First-principles data

formula; symmetry; system; functional; remark; result
I2Br; C2, no. 5; -; GLLB-SC; doubtful; direction-averaged hole mass mh (harmonic mean) 1.024 m_e
Li6MoO6; R-3, no. 148; -; WC; -; direction-averaged hole mass mh (harmonic mean) 2.265 m_e
Cd3Zn2STe4; Cm, no. 8; -; DFT-PBEsol; -; direction-averaged hole mass mh (harmonic mean) 0.168 m_e
MgCdHg4S6; Cm, no. 8; -1.6% strain applied along the [100] axis; DFT-PBEsol; -; "direction-averaged hole mass mh (harmonic mean) 0.154 m_e; E_strained − E_unstrained 0.945 meV/atom; tension-positive uniaxial stress -0.719 GPa"